Simulation summary

At the r2SCAN ΔSCF on r2SCAN+rVV10 geometries level, a surface Ge atom (bonded to 3 Ge, and to Cl of the adsorbate; 0.4 Å below the adsorbate-free surface's top heavy atom) beside reacted GeCl4 (split into Cl2Ge (on Ge) and 2 × Cl (on Ge)) on bare Ge(100), with buckled dimers (p(2×2)) (coverage 0.78 per nm²) (remark: its lab check passed, but had no case like this; a 3p hole stands in for the 3d one; other products may be lower) shows a Ge 3d5/2 core ionization energy (relative to the vacuum level of the surface with no adsorbate, calibrated using one experimental peak) of 34.03 eV, a XPS chemical shift of Ge 3d5/2 from the substrate component of 0.23 eV, an initial-state contribution to the Ge 3d5/2 core-level shift relative to the substrate peak of 0.05 eV and a ΔBE_final(Ge 3d5/2) vs. substrate peak of 0.18 eV.